{"formula": "La4 Si1 Te3", "sg": "Cmmm, #65", "xc": "DFT (r2SCAN)", "density [g/cm³]": 5.97, "energy above competing phases [meV/atom]": 4, "cohesive energy [eV/atom]": 5.05, "states at Fermi level [per eV per atom]": 0.44}
{"formula": "Cs3Mg3CH3Br8", "sg": "Ama2, #40", "xc": "r2SCAN+rVV10", "net moment [μB per atom]": 0.0}
{"formula": "La12AlGe8Si3", "sg": "Amm2", "case": "(001) surface", "xc": "DFT (r2SCAN)", "adsorption energy of whole N2 in r2SCAN [eV]": -1.75}
{"formula": "(230) Be3 Cd4 S8 Zn1 surface", "sg": "Pc, #7", "xc": "r2SCAN+rVV10", "surface energy [J/m²]": 0.6}
{"formula": "(010) C3 Sc1 Ta2 surface", "sg": "Immm, #71", "case": "slab: large", "xc": "DFT (r2SCAN)", "adsorption energy of H by r2SCAN [eV]": -0.27}
{"formula": "Cd1 Cu4 Ge2 O8 Zn1", "sg": "P1, #1", "xc": "DFT (r2SCAN)", "volume [Å³ per atom]": 12}
{"formula": "O6 Ru2 Sr1", "sg": "P-31m, #162", "xc": "DFT (r2SCAN)", "shear modulus [GPa]": 43, "Young's modulus [GPa]": 113}
{"formula": "(100) Ge3 O12 Te2 surface", "sg": "P2_13, #198", "xc": "DFT (r2SCAN)", "surface energy [J/m²]": 0.9}